According to PET-OMat-S (machine-learned potential), a neutral tantalum-on-cobalt antisite defect (Ta_Co) (site 2 of 2) in AlCo6Ta in P-6m2 (24-atom cell, from the pure elements) has a formation energy of 0.4 eV.

According to MACE-MPA-0 (machine-learned potential), a neutral vacancy on the chlorine sublattice (V_Cl) in tetragonal bismuthyl chloride (24-atom cell, from the pure elements) (remark: doubtful: it includes the strain energy of another functional's geometry) has a formation energy of 2.2 eV.

According to DFT-LDA, a neutral Al vacancy (site 2 of 2) in dhcp Al in P63/mmc (36-atom cell, from the pure elements) (remark: doubtful: it includes the strain energy of another functional's geometry) has a formation energy of 0.8 eV.

At the rVV10 level, a neutral vacancy on the titanium sublattice (V_Ti) in Se5Te3Ti2Zr2 in P1 (36-atom cell, from the pure elements) shows a formation energy of 4.0 eV.

At the PET-OMAD-S (machine-learned potential) level, a neutral Te vacancy (site 4 of 4) in Cd3ZnTe4 in Pmc21 (32-atom cell, from the pure elements) shows a formation energy of 2.6 eV.

According to r2SCAN meta-GGA, a neutral fluorine interstitial defect (F_i) in BaCoO8Se2 in R-3 (36-atom cell, from the pure elements) has a formation energy of -0.3 eV.

At the HSE06 hybrid DFT level, a neutral vacancy on the sulfur sublattice (V_S) (next to 1 Co and 3 Ni) in CoFeNi4S8 in I-4m2 (28-atom cell, from the pure elements) (remark: doubtful: it includes the strain energy of another functional's geometry) shows a formation energy of 1.7 eV.

At the SevenNet-0 (machine-learned potential) level, a neutral Rh vacancy (next to 10 Rh and 2 Ru) in Ru5Rh7 in P2/m (24-atom cell, Ru-rich) shows a formation energy of 1.2 eV.

According to AM05, a neutral native manganese interstitial (Mn_i) in AgMnS4Ti in Imma (28-atom cell, from the pure elements) (remark: doubtful: it includes the strain energy of another functional's geometry) has a formation energy of 0.7 eV.

According to DFT (PBEsol), a neutral indium-on-barium antisite defect (In_Ba) (site 1 of 3) in Ba4In2O in P21/m (28-atom cell, from the pure elements) has a formation energy of 1.3 eV.

At the r2SCAN meta-GGA level, a neutral zinc-on-tin antisite defect (Zn_Sn) (site 1 of 3) in AgCa2Sn4Zn3 in P-4m2 (30-atom cell, from the pure elements) (remark: doubtful) shows a formation energy of -0.1 eV.

According to HSE06 hybrid DFT, a neutral carbon interstitial defect (C_i) in La3O2Sn in I4/mmm (30-atom cell, from the pure elements) (remark: doubtful: it includes the strain energy of another functional's geometry) has a formation energy of 1.7 eV.

At the r2SCAN meta-GGA level, a neutral oxygen interstitial defect (O_i) in Al8EuFe4 in I4/mmm (26-atom cell, from the pure elements) (remark: doubtful: a label or description may not fit the structure that was computed) shows a formation energy of -2.3 eV.

According to r2SCAN meta-GGA, a neutral native palladium interstitial (Pd_i) in Ge4Pd3Rh in Pm (32-atom cell, from the pure elements) has a formation energy of 1.0 eV.

According to SevenNet-l3i5 (machine-learned potential), a neutral B interstitial in Mg12PdIn3 in P4/mmm (32-atom cell, from the pure elements) has a formation energy of 0.8 eV.

According to DFT (PBEsol), a neutral Mg vacancy in MgZr2N in R3m (28-atom cell, from the pure elements) has a formation energy of 2.2 eV.

At the rVV10 level, a neutral vacancy on the tellurium sublattice (V_Te) (site 3 of 7) in Bi2S2Sb4Te7 in P3m1 (45-atom cell, from the pure elements) shows a formation energy of 1.4 eV.

According to DFT (PBEsol), a neutral carbon interstitial defect (C_i) in AsSTh in P4/nmm (24-atom cell, from the pure elements) (remark: doubtful) has a formation energy of 3.0 eV.

According to PET-OMAD-S (machine-learned potential), a neutral vacancy on the aluminum sublattice (V_Al) in AlLaZn in C2/m (24-atom cell, from the pure elements) has a formation energy of 1.4 eV.

According to PET-MAD-S 1.6 (machine-learned potential), a neutral Mg vacancy in MgY3Ir2RhZn2 in Amm2 (36-atom cell, from the pure elements) has a formation energy of 1.7 eV.

At the r2SCAN+rVV10 level, a neutral Ni vacancy (13-fold site) in Ni5Si2 in Cccm (28-atom cell, Si-rich) shows a formation energy of 0.7 eV.

According to vdW-DF-cx, a neutral vacancy on the oxygen sublattice (V_O) (3-fold site) in CdCl4CuH8O4 in P-1 (36-atom cell, from the pure elements) (remark: doubtful: it includes the strain energy of another functional's geometry) has a formation energy of 4.0 eV.

According to DFT (PBEsol), a neutral arsenic-on-gallium antisite defect (As_Ga) (next to 2 P and 2 Sb) in AsGa4P2Sb in P-4m2 (32-atom cell, from the pure elements) has a formation energy of 1.8 eV.

At the DFT-LDA level, a neutral arsenic-on-tin antisite defect (As_Sn) (site 3 of 3) in AsAu3Ba2Sn4 in P-4m2 (30-atom cell, from the pure elements) (remark: doubtful: it includes the strain energy of another functional's geometry) shows a formation energy of 0.4 eV.

At the SCAN+rVV10 level, a neutral beryllium-on-boron antisite defect (Be_B) (site 3 of 3) in B2BeC2 in Pmmn (40-atom cell, from the pure elements) (remark: doubtful: it includes the strain energy of another functional's geometry) shows a formation energy of 2.8 eV.

According to optB88-vdW, a neutral titanium-on-nickel antisite defect (Ti_Ni) in Ni4Si4Ti3 in C2/m (33-atom cell, from the pure elements) (remark: doubtful: it includes the strain energy of another functional's geometry) has a formation energy of 2.2 eV.

According to DFT-LDA, a neutral Ge vacancy (site 3 of 7) in Sn3Ge7 in Imm2 (30-atom cell, Sn-rich) has a formation energy of 2.5 eV.

According to DFT (PBEsol), a neutral vacancy on the hafnium sublattice (V_Hf) (site 2 of 2) in AlC3Hf2Ta in R3m (28-atom cell, from the pure elements) has a formation energy of 7.8 eV.

At the PET-OMat-S (machine-learned potential) level, a neutral vacancy on the gallium sublattice (V_Ga) in GaMgSc in P63/mmc (36-atom cell, from the pure elements) shows a formation energy of 2.0 eV.

At the r2SCAN meta-GGA level, a neutral hydrogen interstitial defect (H_i) in TaW7 in P-4m2 (32-atom cell, W-rich) shows a formation energy of 0.2 eV.

At the DFT (PBEsol) level, a neutral oxygen interstitial defect (O_i) in B6Fe3Ni20 in Fm-3m (29-atom cell, from the pure elements) shows a formation energy of 2.3 eV.

According to r2SCAN meta-GGA, a neutral vacancy on the indium sublattice (V_In) (next to 9 Ag and 3 In) in Ag5In4 in P-1 (36-atom cell, In-rich) has a formation energy of 0.5 eV.